Calculated properties

formula, symmetry, case, theory, remark, result
C, Fd-3m, "Cd on C's site, charge +1, 3 unpaired electrons, no free-carrier scattering, 1e20 defects/cm³", HSE06 (partly with r²SCAN force constants) + T-matrix and Boltzmann transport, "the same calculation in r2SCAN missed its lab check on dopants that give free carriers; leaves out scattering by the defect's spin or reorientation; from a small supercell, whose images affect the defect strongly", lattice thermal conductivity at 300 K (with only the defect's mass change) 574 W/(m K); lattice thermal conductivity at 300 K (with only the defect's force-constant change) 840 W/(m K)
indium gallium zinc oxide (ZnInGaO₄), #160, "substitutional antimony impurity at the indium site, ordered structure, +2 charge state, defect concentration 1×10²⁰ cm⁻³, electron-phonon scattering neglected", r²SCAN + T-matrix and Boltzmann transport, "this method missed its lab check on dopants that give free carriers; the defect's scattering is probably a little low; the real, disordered material conducts heat much less well", lattice thermal conductivity at 300 K (perpendicular to c) 24.6 W/(m K); lattice thermal conductivity at 300 K (along c) 18.4 W/(m K)
AlSb, F-43m, "As on Sb's site, neutral", r²SCAN + T-matrix and Boltzmann transport, this method missed its lab check, lattice thermal conductivity at 300 K (1e17 defects/cm³) 62.7 W/(m K); lattice thermal conductivity at 300 K (1e18 defects/cm³) 62.0 W/(m K); lattice thermal conductivity at 300 K (1e19 defects/cm³) 56.4 W/(m K); lattice thermal conductivity at 300 K (1e20 defects/cm³) 38.6 W/(m K); lattice thermal conductivity at 300 K (1e21 defects/cm³) 18.4 W/(m K)
4H-SiC, P63mc, "Ga on C's site, 4H polytype, hexagonal (h) C site, charge +1, 2 unpaired electrons, no free-carrier scattering, averaged over directions", r²SCAN + T-matrix and Boltzmann transport, this method missed its lab check on dopants that give free carriers; the defect's scattering is probably a little low; leaves out scattering by the defect's spin or reorientation, lattice thermal conductivity at 300 K (1e17 defects/cm³) 423 W/(m K); lattice thermal conductivity at 300 K (1e18 defects/cm³) 388 W/(m K); lattice thermal conductivity at 300 K (1e19 defects/cm³) 279 W/(m K); lattice thermal conductivity at 300 K (1e20 defects/cm³) 136 W/(m K)
zinc-blende GeSi, F-43m, "Se on Ge's site, ordered model, charge +2, no free-carrier scattering, 1e20 defects/cm³", r²SCAN + T-matrix and Boltzmann transport, "this method missed its lab check on dopants that give free carriers; the real, disordered material conducts heat much less well", lattice thermal conductivity at 300 K (free paths limited by boundaries to 20 nm) 9.29 W/(m K); lattice thermal conductivity at 300 K (free paths limited by boundaries to 100 nm) 23.8 W/(m K); lattice thermal conductivity at 300 K (free paths limited by boundaries to 1000 nm) 54.0 W/(m K)
alpha-Al2O3, R-3c, "Ge on Al's site, charge +1, no free-carrier scattering, 1e20 defects/cm³", PBEsol (partly with r²SCAN force constants) + T-matrix and Boltzmann transport, the same calculation in r2SCAN missed its lab check on dopants that give free carriers; the defect's scattering is probably a little low, lattice thermal conductivity at 300 K (perpendicular to c) 31.7 W/(m K); lattice thermal conductivity at 300 K (along c) 31.8 W/(m K)
diamond-cubic Ge, Fd-3m, "interstitial Fe, charge +1, 3 unpaired electrons, no free-carrier scattering", HSE06 (partly with r²SCAN force constants) + T-matrix and Boltzmann transport, "the same calculation in r2SCAN missed its lab check on dopants that give free carriers; leaves out scattering by the defect's spin or reorientation; rough, as its electronic state depends on the k-points; rough, as an atom is too loosely held to be harmonic", lattice thermal conductivity at 300 K (1e17 defects/cm³) 66.3 W/(m K); lattice thermal conductivity at 300 K (1e18 defects/cm³) 64.8 W/(m K); lattice thermal conductivity at 300 K (1e19 defects/cm³) 57.8 W/(m K); lattice thermal conductivity at 300 K (1e20 defects/cm³) 38.1 W/(m K); lattice thermal conductivity at 300 K (1e21 defects/cm³) 15.7 W/(m K)
β-gallium oxide, -, "substitutional beryllium impurity at the gallium site, defect of charge -1 on a tetrahedral Ga site, directional average, phonon scattering by free carriers not included", HSE06 (partly with r²SCAN force constants) + T-matrix and Boltzmann transport, the same calculation in r2SCAN missed its lab check on dopants that give free carriers; the defect's scattering is probably a little low; the change in the bonds probably reaches beyond the atoms calculated, lattice thermal conductivity at 300 K (1e17 defects/cm³) 16.2 W/(m K); lattice thermal conductivity at 300 K (1e18 defects/cm³) 16.2 W/(m K); lattice thermal conductivity at 300 K (1e19 defects/cm³) 16.1 W/(m K); lattice thermal conductivity at 300 K (1e20 defects/cm³) 15.0 W/(m K); lattice thermal conductivity at 300 K (1e21 defects/cm³) 10.7 W/(m K)
silicon (Si), -, "interstitial nickel atom, uncharged", HSE06 (partly with r²SCAN force constants) + T-matrix and Boltzmann transport, "the same calculation in r2SCAN missed its lab check; rough, as an atom is too loosely held to be harmonic", lattice thermal conductivity at 300 K (1e17 defects/cm³) 173 W/(m K); lattice thermal conductivity at 300 K (1e18 defects/cm³) 169 W/(m K); lattice thermal conductivity at 300 K (1e19 defects/cm³) 146 W/(m K); lattice thermal conductivity at 300 K (1e20 defects/cm³) 81.2 W/(m K); lattice thermal conductivity at 300 K (1e21 defects/cm³) 28.0 W/(m K)
MgO, Fm-3m, "C on O's site, charge -2, no free-carrier scattering, 1e20 defects/cm³", PBEsol (partly with r²SCAN force constants) + T-matrix and Boltzmann transport, the same calculation in r2SCAN missed its lab check on dopants that give free carriers, lattice thermal conductivity at 300 K (with only the defect's mass change) 54.0 W/(m K)
c-boron nitride, -, "substitutional copper impurity at the boron site, q = -2, n_def = 1 × 10²⁰ cm⁻³, no scattering by free carriers", HSE06 (partly with r²SCAN force constants) + T-matrix and Boltzmann transport, "the same calculation in r2SCAN missed its lab check on dopants that give free carriers; the defect's scattering is probably a little low; from a small supercell, whose images affect the defect strongly", lattice thermal conductivity at 300 K (free paths limited by boundaries to 20 nm) 55.9 W/(m K); lattice thermal conductivity at 300 K (free paths limited by boundaries to 100 nm) 134 W/(m K); lattice thermal conductivity at 300 K (free paths limited by boundaries to 1000 nm) 231 W/(m K)
aluminum nitride (AlN), -, "substitutional sulfur impurity at the nitrogen site, +1 charge state, 1 × 10²⁰ defects per cm³, excluding scattering by free carriers, isotropic average", PBEsol (partly with r²SCAN force constants) + T-matrix and Boltzmann transport, the same calculation in r2SCAN missed its lab check on dopants that give free carriers, lattice thermal conductivity at 300 K (with only the defect's mass change) 261 W/(m K)